DFT results

shorted ferroelectric capacitor with P4mm KNbO3(001) meeting the terminal Ir plane of IrAl(001) at both interfaces, 17-cation-layer film, KO termination, CsCl-structured IrAl strained to the film lattice, abrupt monodomain model, polarization pointing from the first layer to the last | r2SCAN+rVV10 (remark: not checked against measurements; the electrode is strained by up to 6.1%) | out-of-plane polar cation–anion displacement in cation layer 13 0.06 Å | out-of-plane polar cation–anion displacement in cation layer 14 0.11 Å | out-of-plane polar cation–anion displacement in cation layer 15 0.04 Å | out-of-plane polar cation–anion displacement in cation layer 16 0.14 Å | out-of-plane polar cation–anion displacement in cation layer 17 -0.30 Å
tetragonal KNbO3(001) thin film (space group P4mm) with aluminum (001) top and bottom electrodes shorted together, 16 cation planes thick, ending in NbO2 below and KO above, fcc Al strained to fit the film, abrupt single-domain model, polarized away from the top interface, planes counted from the interface that the polarization points away from | r2SCAN+rVV10 (remark: not checked against measurements; an electrode reconstructed) | out-of-plane polar cation–anion displacement in cation layer 13 0.06 Å | out-of-plane polar cation–anion displacement in cation layer 14 0.04 Å | out-of-plane polar cation–anion displacement in cation layer 15 0.00 Å | out-of-plane polar cation–anion displacement in cation layer 16 -0.06 Å
a shorted capacitor of tetragonal (P4mm) BaTiO3 (001) between Ru-ended RuAl(001) electrodes, 17 cation planes thick, ending in BaO, CsCl-type RuAl strained to fit the film, abrupt single-domain model, planes counted from the interface that the polarization points away from | r2SCAN+rVV10 (remark: not checked against measurements; the electrode is strained by up to 5.9%) | out-of-plane polar cation–anion displacement in cation layer 13 0.10 Å | out-of-plane polar cation–anion displacement in cation layer 14 0.12 Å | out-of-plane polar cation–anion displacement in cation layer 15 0.09 Å | out-of-plane polar cation–anion displacement in cation layer 16 0.12 Å | out-of-plane polar cation–anion displacement in cation layer 17 -0.04 Å
shorted ferroelectric capacitor with P4mm KNbO3(001) meeting the terminal Co plane of CoAl(001) at both interfaces, 17-cation-layer film, KO termination, CsCl-structured CoAl strained to the film lattice, abrupt monodomain model, polarization pointing from the first layer to the last | r2SCAN+rVV10 (remark: not checked against measurements) | out-of-plane polar cation–anion displacement in cation layer 13 0.06 Å | out-of-plane polar cation–anion displacement in cation layer 14 0.11 Å | out-of-plane polar cation–anion displacement in cation layer 15 0.04 Å | out-of-plane polar cation–anion displacement in cation layer 16 0.13 Å | out-of-plane polar cation–anion displacement in cation layer 17 -0.21 Å
a shorted capacitor of tetragonal (P4mm) PbZr0.5Ti0.5O3 (001) between Ag(001) electrodes, 17 cation planes thick, ending in PbO, ordered alloy, fcc Ag strained to fit the film, single domain, planes counted from the interface that the polarization points away from | r2SCAN+rVV10 (remark: not checked against measurements; an interface reacted) | out-of-plane polar cation–anion displacement in cation layer 13 0.47 Å | out-of-plane polar cation–anion displacement in cation layer 14 0.35 Å | out-of-plane polar cation–anion displacement in cation layer 15 0.47 Å | out-of-plane polar cation–anion displacement in cation layer 16 0.36 Å | out-of-plane polar cation–anion displacement in cation layer 17 0.43 Å
tetragonal PbTiO3(001) thin film (space group P4mm) with platinum (001) top and bottom electrodes shorted together, 17 cation planes thick, ending in TiO2, fcc Pt strained to fit the film, abrupt single-domain model, planes counted from the interface that the polarization points away from | r2SCAN+rVV10 (remark: not checked against measurements) | out-of-plane polar cation–anion displacement in cation layer 13 0.32 Å | out-of-plane polar cation–anion displacement in cation layer 14 0.42 Å | out-of-plane polar cation–anion displacement in cation layer 15 0.32 Å | out-of-plane polar cation–anion displacement in cation layer 16 0.38 Å | out-of-plane polar cation–anion displacement in cation layer 17 0.40 Å
shorted ferroelectric capacitor with P4mm PbTiO3(001) meeting the terminal Ru plane of RuAl(001) at both interfaces, 17-cation-layer film, TiO2 termination, CsCl-structured RuAl strained to the film lattice, abrupt monodomain model, polarization pointing from the first layer to the last | r2SCAN+rVV10 (remark: not checked against measurements; the electrode is strained by up to 8.0%) | out-of-plane polar cation–anion displacement in cation layer 13 0.29 Å | out-of-plane polar cation–anion displacement in cation layer 14 0.37 Å | out-of-plane polar cation–anion displacement in cation layer 15 0.27 Å | out-of-plane polar cation–anion displacement in cation layer 16 0.33 Å | out-of-plane polar cation–anion displacement in cation layer 17 0.25 Å
tetragonal (P4mm) BaTiO3(001) sandwiched between IrO2-terminated SrIrO3(001) electrodes under short-circuit conditions, 17 cation planes thick, ending in BaO, cubic perovskite SrIrO3 strained to fit the film, abrupt single-domain model, planes counted from the interface that the polarization points away from | r2SCAN+rVV10 (remark: not checked against measurements) | out-of-plane polar cation–anion displacement in cation layer 13 0.06 Å | out-of-plane polar cation–anion displacement in cation layer 14 0.07 Å | out-of-plane polar cation–anion displacement in cation layer 15 0.06 Å | out-of-plane polar cation–anion displacement in cation layer 16 0.05 Å | out-of-plane polar cation–anion displacement in cation layer 17 0.14 Å
a shorted capacitor of tetragonal (P4mm) BaTiO3 (001) between LaO-ended LaNiO3(001) electrodes, 17 cation planes thick, ending in TiO2, cubic perovskite LaNiO3 strained to fit the film, abrupt single-domain model, planes counted from the interface that the polarization points away from | r2SCAN+rVV10 (remark: not checked against measurements) | out-of-plane polar cation–anion displacement in cation layer 13 0.07 Å | out-of-plane polar cation–anion displacement in cation layer 14 0.05 Å | out-of-plane polar cation–anion displacement in cation layer 15 0.06 Å | out-of-plane polar cation–anion displacement in cation layer 16 0.05 Å | out-of-plane polar cation–anion displacement in cation layer 17 0.00 Å
shorted ferroelectric capacitor with P4mm BaTiO3(001) meeting the terminal Co plane of CoAl(001) at both interfaces, 17-cation-layer film, BaO termination, CsCl-structured CoAl strained to the film lattice, abrupt monodomain model, polarization pointing from the first layer to the last | r2SCAN+rVV10 (remark: not checked against measurements) | out-of-plane polar cation–anion displacement in cation layer 13 0.08 Å | out-of-plane polar cation–anion displacement in cation layer 14 0.10 Å | out-of-plane polar cation–anion displacement in cation layer 15 0.07 Å | out-of-plane polar cation–anion displacement in cation layer 16 0.12 Å | out-of-plane polar cation–anion displacement in cation layer 17 -0.07 Å
FE BaTiO3 (tetragonal, P4mm, (001) orientation) contacted on both sides by TiN(001) electrodes shorted together, 17 cation planes thick, ending in BaO, rock-salt TiN strained to fit the film, abrupt single-domain model, planes counted from the interface that the polarization points away from | r2SCAN+rVV10 (remark: not checked against measurements; the electrode is strained by up to 6.1%) | out-of-plane polar cation–anion displacement in cation layer 13 0.11 Å | out-of-plane polar cation–anion displacement in cation layer 14 0.13 Å | out-of-plane polar cation–anion displacement in cation layer 15 0.09 Å | out-of-plane polar cation–anion displacement in cation layer 16 0.11 Å | out-of-plane polar cation–anion displacement in cation layer 17 0.04 Å
tetragonal (P4mm) PbTiO3(001) sandwiched between SrO-terminated SrRuO3(001) electrodes under short-circuit conditions, 17 cation planes thick, ending in TiO2, cubic perovskite SrRuO3 strained to fit the film, abrupt single-domain model, with Hf in place of all the outermost cations at its top interface, polarized away from the top interface, planes counted from the interface that the polarization points away from | r2SCAN+rVV10 (remark: not checked against measurements) | out-of-plane polar cation–anion displacement in cation layer 13 0.24 Å | out-of-plane polar cation–anion displacement in cation layer 14 0.29 Å | out-of-plane polar cation–anion displacement in cation layer 15 0.22 Å | out-of-plane polar cation–anion displacement in cation layer 16 0.27 Å | out-of-plane polar cation–anion displacement in cation layer 17 0.18 Å